Relaxed structures from a DFT study of Si on Hf's site near the interface of HfO2/SiO2 on Si(001)

They can include metastable forms and reference structures, such as a clean host or a free molecule. Learned potentials proposed many of the starting structures, and made any amorphous part.

A periodic cell (H8Hf65O260Si245), relaxed in HSE06:
578
Lattice="10.8885 10.8885 0 -10.8885 10.8885 0 1.0762 -0.3654 37.9438" pbc="T T T"
Si 1.98 6.963 0.153
O -2.588 8.104 0.181
Si -1.403 9.212 0.229
O -7.99 13.6 0.207
O 2.859 13.611 0.162
O -2.537 19.051 0.242
Si 4.074 9.322 0.337
Si 4.019 14.752 0.297
Si -1.389 20.201 0.279
Si -6.788 9.406 0.439
Si 1.606 12.603 0.427
Si -6.833 14.744 0.352
Si 2.01 17.95 0.384
Si 1.607 1.762 0.492
Si -3.727 6.984 0.467
Si -3.377 12.69 0.542
Si -3.633 17.888 0.538
Si -1.714 3.576 0.646
Si 7.501 12.697 0.626
Si -1.696 14.463 0.621
Si 0.266 8.076 1.465
Si -8.057 10.95 1.648
Si 2.832 10.894 1.573
Si 0.256 19.05 1.558
Si 2.982 5.477 1.665
Si 5.62 8.196 1.714
Si -2.395 10.89 1.656
Si 8.49 10.918 1.74
Si -5.187 13.663 1.681
Si 5.656 13.679 1.676
Si 3.018 16.354 1.729
Si -2.614 5.394 1.781
Si -5.262 8.204 1.752
Si -2.546 16.277 1.823
Si 0.094 2.784 1.905
Si 0.109 13.641 1.858
Si 1.522 9.491 2.941
Si -1.106 6.785 2.958
Si -9.353 9.538 3.015
Si -3.843 9.582 3.024
Si 7.02 9.571 3.031
Si 4.26 12.238 2.952
Si -6.604 12.272 2.99
Si -1.081 17.69 3.008
Si 1.557 4.187 3.075
Si -6.55 6.805 3.13
Si 4.313 6.806 3.08
Si 1.556 15.043 3.07
Si -1.108 1.3 3.221
Si -3.977 4.118 3.162
Si -1.115 12.164 3.164
Si -3.946 15 3.165
Si -2.476 8.166 4.341
Si -2.552 2.719 4.44
Si 0.197 5.501 4.434
Si -7.975 8.191 4.393
Si 2.904 8.189 4.361
Si 0.253 10.808 4.447
Si -5.246 10.915 4.379
Si 5.624 10.914 4.372
Si -7.958 13.641 4.37
Si -2.531 13.587 4.428
Si 2.924 13.608 4.357
Si 0.221 16.376 4.446
Si -2.493 19.053 4.357
Si -5.254 5.471 4.539
Si 5.622 5.472 4.502
Si -10.632 10.836 4.505
Si 4.276 9.54 5.741
Si -1.161 4.098 5.767
Si 4.252 4.088 5.792
Si -3.827 6.841 5.785
Si 7.041 6.833 5.778
Si 1.561 6.853 5.765
Si -6.595 9.545 5.754
Si -1.151 9.493 5.773
Si 1.594 12.24 5.754
Si -9.28 12.268 5.779
Si -3.902 12.253 5.773
Si 6.97 12.253 5.77
Si -1.155 14.974 5.763
Si 4.243 14.958 5.785
Si 1.572 17.731 5.782
Si -1.163 20.383 5.787
Si 0.21 2.732 7.119
Si 2.904 5.478 7.118
Si -5.222 8.191 7.125
Si 5.653 8.191 7.117
Si -7.934 10.91 7.147
Si -2.52 10.883 7.097
Si 2.943 10.903 7.139
Si 8.354 10.887 7.099
Si -5.25 13.621 7.126
Si 0.213 13.604 7.111
Si 5.627 13.615 7.128
Si -2.507 16.334 7.14
Si 2.91 16.35 7.125
Si -2.501 5.454 7.153
Si 0.205 8.163 7.153
Si 0.199 19.044 7.154
Si -1.178 1.362 8.456
Si -3.897 4.083 8.479
Si 1.558 4.119 8.472
Si -6.592 6.805 8.472
Si -1.146 6.811 8.521
Si 4.289 6.812 8.475
Si -9.32 9.529 8.478
Si -3.856 9.547 8.485
Si 1.567 9.532 8.486
Si 7.018 9.546 8.482
Si -1.172 12.248 8.461
Si -6.573 12.27 8.509
Si 4.303 12.263 8.507
Si -3.891 14.972 8.484
Si 1.557 14.993 8.472
Si -1.155 17.69 8.517
Si 2.951 2.789 9.816
Si -5.244 5.444 9.846
Si 5.644 5.449 9.845
Si -7.939 8.177 9.836
Si 2.949 8.184 9.844
Si 0.166 10.87 9.817
Si 11.053 10.867 9.806
Si -2.54 13.597 9.839
Si 8.339 13.595 9.832
Si 2.947 13.668 9.823
Si 0.208 5.445 9.867
Si -2.522 8.179 9.864
Si 8.358 8.176 9.857
Si -5.191 10.912 9.85
Si 5.685 10.909 9.853
Si 0.204 16.324 9.864
Si 1.56 1.38 11.042
Si 1.557 12.268 11.063
Si -1.211 4.085 11.167
Si -3.903 6.816 11.198
Si 1.582 6.823 11.2
Si 6.982 6.82 11.203
Si -6.531 9.529 11.172
Si 4.351 9.533 11.188
Si 9.7 9.536 11.24
Si -1.204 14.974 11.184
Si 1.581 17.704 11.195
Si 4.312 4.108 11.252
Si -1.185 9.539 11.251
Si -3.863 12.247 11.269
Si 7.019 12.244 11.267
Si 4.311 14.99 11.253
Si 0.165 2.652 12.395
Si -7.917 10.976 12.366
Si 2.962 10.973 12.391
Si 0.172 13.544 12.424
Si -2.554 5.462 12.547
Si 2.962 5.52 12.587
Si -5.208 8.175 12.613
Si 0.216 8.172 12.562
Si 5.679 8.18 12.624
Si -5.215 13.62 12.635
Si 5.671 13.616 12.639
Si -2.551 16.361 12.556
Si 2.96 16.401 12.587
Si 0.214 19.06 12.552
Si 8.324 10.845 12.675
Si -2.561 10.85 12.681
Si 1.517 4.042 13.666
Si -9.216 9.605 13.699
Si 1.662 9.602 13.732
Si 1.529 14.934 13.7
Si -1.166 6.814 13.906
Si -6.615 12.202 13.901
Si -1.108 12.211 13.912
Si 4.273 12.205 13.915
Si 9.784 12.21 13.89
Si -1.16 17.713 13.92
Si -6.632 6.91 14.028
Si 4.247 6.922 14.039
Si -3.881 15.017 13.995
Si 7.012 15.009 13.996
Si -3.89 9.477 14.13
Si 7.005 9.479 14.142
Si 2.608 2.522 15.023
Si 0.038 5.175 15.034
Si 0.563 0.184 15.115
Si 0.554 11.07 15.149
Si 2.616 13.406 15.06
Si 0.039 16.072 15.053
Si -2.166 2.962 15.154
Si -7.611 8.768 15.173
Si 3.278 8.783 15.206
Si -5.8 10.4 15.203
Si 5.097 10.406 15.213
Si -2.173 13.864 15.158
Si -5.031 5.754 15.301
Si 5.854 5.765 15.297
Si -2.654 7.842 15.443
Si 8.241 7.846 15.47
O 1.559 1.394 15.571
O -1.052 4.077 15.636
O 1.555 12.281 15.582
O -1.06 14.978 15.644
O 7.06 6.763 15.75
O -3.833 6.764 15.752
H 0.828 5.797 16.118
H 0.811 16.69 16.152
O 3.027 3.371 16.345
O 3.031 14.198 16.414
O -2.741 13.103 16.485
O 8.163 13.079 16.48
O 0.304 21.117 16.501
O 0.319 10.257 16.555
H -5.527 10.824 16.606
H 5.374 10.832 16.615
O 2.481 19.519 16.631
O 5.137 5.39 16.71
O 2.505 8.676 16.68
O 5.148 16.247 16.712
O -1.976 8.104 16.925
O -1.999 18.975 16.973
Si 1.292 9.374 17.526
Si 1.28 20.237 17.471
Si 2.568 3.411 17.892
O -4.425 14.423 17.933
O 6.446 14.36 17.921
O 1.055 4.011 18.042
O -0.858 5.928 17.961
Si -3.032 13.603 17.992
Si 7.864 13.582 17.986
Si 2.57 14.268 17.961
O -0.864 16.815 18.024
Si 5.306 4.642 18.119
O 1.057 14.885 18.086
Si 5.314 15.494 18.122
Si -1.096 7.516 18.165
O 0.344 8.249 18.194
Si -1.098 18.405 18.209
O 0.341 19.138 18.188
O -1.68 3.492 18.451
O -8.259 12.8 18.458
O -1.673 14.367 18.474
O 3.809 4.207 18.596
Si -0.403 4.508 18.612
O -8.927 10.266 18.611
O 2.635 12.796 18.599
O 3.818 15.087 18.625
O 1.956 10.267 18.701
Si -0.4 15.386 18.654
O 7.543 12.346 18.95
O -3.4 12.361 18.927
O -4.935 5.521 19.295
O 5.912 5.574 19.3
Si -8.842 11.662 19.416
O -1.861 7.748 19.602
Si 2.047 11.646 19.55
O -1.818 18.678 19.669
O 0.547 1.261 19.829
O 0.546 12.138 19.941
O -4.225 10.066 19.951
O 6.683 10.069 19.988
O -0.196 4.725 20.187
Si -3.364 11.423 20.226
O -0.198 15.6 20.231
Si 7.564 11.42 20.258
O -1.78 11.128 20.468
O 9.15 11.107 20.506
O -7.942 11.515 20.74
Si -4.517 5.161 20.816
Si -4.528 16.083 20.811
O 2.913 11.471 20.896
Si -0.458 1.016 21.045
O -3.082 4.491 21.105
Si -0.528 11.903 21.096
O -3.087 15.432 21.086
Si -1.67 7.976 21.198
Hf -4.894 8.793 21.283
Hf 5.983 8.802 21.306
Si -1.695 18.885 21.276
O -5.616 15.042 21.448
O -4.493 6.633 21.505
O 6.342 6.661 21.523
O 5.252 15.054 21.469
O -6.743 8.176 21.603
O -0.493 8.919 21.584
O -3.849 12.118 21.593
O 7.08 12.112 21.625
O 3.277 5.787 21.699
O 3.181 16.62 21.675
Hf -1.185 4.444 21.806
Hf -1.207 15.336 21.838
O -0.581 19.856 21.769
O -0.826 2.394 21.891
O -0.889 13.289 21.93
O -1.548 6.554 22.043
O 4.142 8.256 21.955
O -3.012 8.533 22.016
O 2.821 3.187 22.129
O 7.82 8.55 22.059
O -1.59 17.459 22.097
O 1.594 18.672 22.123
Si 3.885 4.38 22.206
O 1.551 7.68 22.212
O 2.822 14.034 22.219
Si 3.856 15.26 22.221
O 0.292 0.306 22.303
Si 3.051 18.106 22.288
Si 3.019 7.194 22.429
O 0.089 11.146 22.391
O -5.506 10.262 22.536
O 5.409 10.273 22.58
Hf -7.758 11.96 22.633
Hf 3.11 11.931 22.814
O 0.402 4.778 23.128
Hf 0.674 9.224 23.154
O 0.35 15.683 23.157
Hf 0.771 20.156 23.158
Hf -3.292 6.641 23.295
O -8.191 10.034 23.305
O 2.558 9.959 23.319
Hf -3.339 17.534 23.355
Hf -4.344 11.771 23.479
Hf 6.571 11.76 23.509
O -6.081 12.801 23.542
O 4.885 12.849 23.558
O 1.533 12.693 23.743
O 1.665 1.818 23.765
Hf -0.404 1.552 23.94
O 3.842 4.579 23.868
O -2.015 4.842 23.922
O -4.399 5.039 23.872
O 3.833 15.494 23.876
O -4.452 15.915 23.867
O 3.419 18.139 23.943
O -4.975 7.644 24.011
Hf -0.504 12.414 24.003
O 8.443 12.847 24.022
O -2.529 12.896 24.018
O -2.067 15.768 23.967
O 3.356 7.198 24.096
O 5.868 7.621 24.091
Hf 4.442 9.202 24.138
Hf 1.857 3.834 24.173
Hf -6.38 9.263 24.194
Hf 1.807 14.713 24.191
Hf -0.416 6.017 24.672
O 0.575 7.831 24.69
Hf -0.482 16.943 24.709
O 0.58 18.745 24.664
O -2.105 7.402 24.756
O -4.473 10.167 24.777
O -0.385 10.576 24.784
O 10.729 10.655 24.766
O -2.172 18.343 24.799
O 6.229 10.18 24.886
O 3.706 11.265 25.042
Hf -3.419 14.523 25.045
Hf 7.521 14.494 25.026
Hf 5.034 16.857 24.969
Hf 5.021 5.934 25.053
O -6.911 11.128 25.25
O 0.129 3.048 25.267
O 0.077 13.943 25.291
O 1.403 5.493 25.429
O 1.354 16.375 25.421
O -4.382 12.6 25.522
O 6.564 12.604 25.505
Hf -6.409 13.142 25.74
Hf 4.531 13.139 25.693
O 2.666 3.082 25.947
O 2.681 13.894 25.909
O -7.251 8.71 25.956
O 3.67 8.815 26.031
O -5.335 14.919 25.98
O 5.606 14.953 25.965
Hf 2.134 18.203 26.004
Hf 2.153 7.319 26.069
O 6.693 6.311 26.37
O -4.219 6.412 26.397
O 3.729 16.905 26.469
O -1.031 5.95 26.579
O 3.754 6.036 26.597
O 8.68 9.784 26.553
O -1.086 16.904 26.6
Hf 6.9 10.657 26.719
Hf -4.088 10.779 26.689
Hf -2.443 7.436 26.754
Hf 8.344 7.588 26.811
O -2.441 9.601 26.761
Hf -0.456 10.38 26.839
Hf 10.625 10.453 26.844
O 1.343 11.655 26.841
O -2.903 3.784 26.919
O 1.243 9.131 26.885
Hf 2.965 10.533 26.87
O -2.94 14.683 26.932
O 1.357 20.033 26.93
O 1.597 0.782 27.031
Hf -7.669 10.425 27.018
O -1.1 12.287 27.047
O -0.889 1.467 27.111
Hf 0.958 2.705 27.169
Hf 0.892 13.602 27.194
O 4.611 11.889 27.345
O -5.343 9.542 27.503
O -6.375 12.136 27.492
O 6.487 8.9 27.567
Hf -4.378 4.969 27.913
O -0.836 7.872 28.034
Hf -4.386 15.874 27.961
O 1.896 17.745 28.029
O -0.85 18.819 28.036
O 1.945 6.907 28.114
O 7.224 12.066 28.14
O -0.507 3.89 28.228
O -3.756 12.097 28.222
O -0.543 14.798 28.195
O 2.201 14.689 28.332
Hf -2.103 13.393 28.387
Hf 8.862 13.379 28.421
O 2.151 3.804 28.48
O -2.793 6.145 28.543
O 4.892 14.671 28.501
Hf 3.386 16.353 28.465
O 4.857 3.88 28.574
Hf 3.425 5.463 28.62
O -2.805 17.093 28.57
Hf -0.867 5.825 28.802
O -5.742 6.545 28.793
O 2.737 9.811 28.819
Hf -0.869 16.768 28.754
O 5.23 6.506 28.895
O -7.812 9.523 28.887
O -0.31 10.314 28.898
O 10.734 10.315 28.902
Hf 0.869 8.516 28.995
Hf 0.93 19.42 28.969
Hf 5.559 12.797 29.192
Hf -5.555 8.574 29.272
Hf -5.438 12.797 29.311
Hf 5.739 8.451 29.405
O 0.899 12.777 29.37
O -3.621 14.424 29.434
O 7.277 14.377 29.4
O 0.715 1.906 29.677
O 5.349 10.581 29.68
O -5.65 10.797 29.922
O 3.685 12.478 29.902
O -7.361 12.548 30.02
O -3.82 8.501 30.107
O 0.275 17.875 30.142
O 0.196 6.927 30.16
Hf 2.31 13.919 30.229
O 7.395 8.397 30.315
O 9.075 12.639 30.299
O -1.638 12.81 30.257
Hf 2.158 3.035 30.356
O 2.888 16.063 30.361
O 2.911 5.17 30.537
Hf 3.508 10.449 30.497
Hf -0.052 11.405 30.581
Hf -7.504 10.492 30.671
O -1.344 4.602 30.774
O 4.249 8.541 30.793
Hf 10.763 11.278 30.76
O -1.297 15.614 30.762
O 1.369 20.351 30.841
O 0.964 9.396 30.875
O -6.538 8.653 31.009
O 5.834 13.396 31.239
O 9.796 9.095 31.254
O -5.173 13.655 31.32
Hf 7.899 14.123 31.409
Hf -3 14.257 31.392
Si -3.366 8.636 31.649
Si 8.255 8.769 31.616
O 1.89 11.806 31.627
O 1.094 14.702 31.718
O 1.857 0.948 31.809
O -1.849 8.203 31.773
O 1.075 4.274 31.852
O -3.809 4.969 32.037
Si -0.284 15.503 32.008
Si -0.472 4.746 32.133
Hf 0.049 7.95 32.098
O 3.528 14.34 32.054
O -3.705 15.934 32.125
Hf 0.478 18.863 32.077
O 3.371 3.685 32.224
O 2.339 6.863 32.179
O -3.604 10.121 32.226
O -1.112 11.02 32.243
Si 2.471 5.175 32.274
O 7.624 10.09 32.287
O 2.466 18.22 32.326
Si 4.818 13.505 32.518
Hf 2.603 16.169 32.455
O 8.242 7.454 32.562
O -4.385 7.678 32.586
O 9.945 11.396 32.574
O -3.121 12.717 32.598
Si -6.158 13.77 32.609
O 0.339 16.859 32.618
O 3.136 9.865 32.666
O -0.373 6.143 32.836
Hf 3.87 7.958 32.825
O 7.704 12.718 32.777
O 5.628 7.069 32.883
O -7.596 10.007 32.867
Si -2.588 11.23 32.87
O 4.207 12.033 32.867
O 4.748 16.931 32.886
Si -4.488 6.035 32.997
Si 7.084 6.373 33.013
Hf -6.727 8.087 33.004
Si 2.701 11.393 32.998
O -6.736 12.295 32.989
O -1.103 3.603 33.136
Si 8.408 11.303 33.053
O -1.071 14.598 33.127
Si -8.152 11.507 33.158
O 0.214 8.779 33.891
O 5.399 14.214 33.864
O -5.54 14.454 33.941
O 0.214 19.669 33.87
O 2.464 5.221 33.979
O 1.916 11.659 34.342
O -3.738 5.963 34.438
O 2.493 16.18 34.41
O 1.918 0.846 34.488
O -2.733 11.049 34.493
O -3.432 16.852 34.529
O 8.16 10.976 34.631
O 3.311 7.595 34.677
Si -0.931 3.466 34.798
Si -0.854 14.374 34.77
O 3.581 18.55 34.858
O 0.644 13.767 35.108
O 0.611 2.988 35.179
Si 2.378 6.367 35.167
O -1.679 7.498 35.235
O -2.084 13.464 35.244
O -1.371 4.914 35.349
Si -0.154 8.089 35.292
O 8.813 13.373 35.337
O 3.451 2.676 35.446
O 3.468 13.433 35.353
Si 5.084 13.72 35.4
Si -5.809 13.831 35.431
O -1.089 15.834 35.404
Si 2.555 17.418 35.444
O -1.492 18.408 35.382
Si -0.047 19.136 35.372
Si -2.473 6.109 35.458
O 0.864 6.844 35.483
Si -3.114 12.233 35.526
O -4.713 12.607 35.488
Si 1.956 12.829 35.474
Si 1.938 2.063 35.563
Si 7.772 12.162 35.647
O 6.173 12.515 35.591
Si -2.225 16.995 35.579
O 1.094 18.053 35.687
O -0.001 9.102 36.581
O 5.391 14.734 36.641
O -0.014 20.192 36.638
O 2.826 5.832 36.657
O -5.448 14.763 36.715
O -3.127 6.069 36.947
O 1.872 12.125 36.927
O 2.891 16.807 36.911
O 1.844 1.352 37.011
O -2.775 11.749 37.022
O -2.929 16.881 37.03
H 5.805 9.55 37.086
O 8.102 11.685 37.139
H -5.067 9.618 37.174
H -0.12 14.525 37.246
H -0.153 3.632 37.264
O 4.093 7.814 37.763
O -6.794 7.909 37.913
